Computed values

DFT (PBEsol) gives Mn3Ge (P6_3/mmc, hexagonal) a lattice constant a of 5.086 Å, a lattice constant c of 4.106 Å, a mass density of 8.573 g/cm^3, a mean nearest-neighbour distance of 2.477 Å and a smallest interatomic separation of 2.455 Å. As measured, it has a = 5.347 Å (D0_19, composition Mn3.4Ge).
r2SCAN+D3(BJ) predicts that a N(O) center (site 2 of 2) in CaSn2O3 (Pnma, orthorhombic) (dopant: N, 4.17%) has a lattice constant a of 5.747 Å, a b-axis length of 13.92 Å, a lattice constant c of 5.406 Å, an average bond length at the dopant site (4 nearest neighbors) of 2.244 Å and a ΔV/V (per-atom volumes) of 0.414 %.